Simulation summary

Task: estimate the TASK result for an O vacancy with added 2 H near the interface of amorphous Al2O3 on ZnO(11-20) (in the amorphous Al$_2$O$_3$, 0.5 Å away from interface 1) (remark: one site in one model; shallow levels aren't counted; the passivant doesn't stay bonded at the defect).
Answer: stable charge with the Fermi level at the VBM of ZnO 4 e and stable charge with the Fermi level at the CBM of ZnO 2 e